compound	symmetry	case	method	remark	result
rhombohedral RhNiCu2 (11-20) surface	R-3m	3.9 Å thick film	r2SCAN	-	surface energy σ 2.10 J/m^2
monoclinic MgMnBi2S4Cl2	C2/m	neutral missing Cl atom (v_Cl), vs. pure elements, 30 atoms/cell	PET-OMat-S (machine-learned potential)	not the ground state	formation energy E_f 2.78 eV
1T-titanium diselenide	P-3m1	Nb substituting for Ti (Nb_Ti), 1 of 9 replaced	HSE06+D3(BJ)	-	near-Fermi-level density of states (DOS, window half-width ≈ 0.4 eV) 0.232 states/eV per atom
tetragonal LiYS2 (1 0 0) surface	I41/amd	10.8 Å thick film	HSE06	-	mean NN distance 2.629 Å; vertical distance between the film's topmost and bottommost nuclei 8.420 Å; shortest interatomic contact 2.567 Å
tetragonal Sr2YAg2	P4/mbm	Cd substituting for Ag (Cd_Ag), 1 of 12 replaced	optPBE-vdW	doubtful: it includes the strain energy of another functional's geometry	substitution energy 0.11 eV
rhombohedral InGaO2 (11-20) surface	R-3m	6.0 Å thick film	HISS	-	E_vac − E_CBM 4.32 eV
monoclinic Hf3MoC2N2	C2	-	r2SCAN	-	mean atomic volume 11.6 Å^3/atom
hexagonal scandium monosulfide (11-20) surface	P63/mmc	9.0 Å thick film	PBEsol	-	vacuum work function 2.97 eV
orthorhombic Mn2FePt2Ni7	Cmmm	neutral missing Pt atom (v_Pt), 24 atoms per supercell	r2SCAN	-	average outward displacement of the defect's nearest neighbors -0.044 Å; largest displacement magnitude among host-lattice atoms 0.104 Å
orthorhombic NaScP2S6	Fdd2	Mg substituting for Sc (Mg_Sc), 1 of 4 replaced	optPBE-vdW	doubtful: it includes the strain energy of another functional's geometry	substitution energy 2.97 eV
trigonal Mg3Y2Au4	P-3m1	-	optB88-vdW	-	near-Fermi-level density of states (DOS, window half-width ≈ 0.2 eV) 0.549 states/eV per atom
orthorhombic Zr2Pd2Au (0 0 1) surface	Cmcm	4.9 Å thick film	HSE06	doubtful: it includes the strain energy of another functional's geometry	surface energy σ 1.49 J/m^2